Simulation summary

formula & symmetry & functional & volume [Å³ per atom] \\
\hline
Mg2Cd3SeTe4 & Cm & SevenNet-l3i5 (machine-learned potential) & 34.1 \\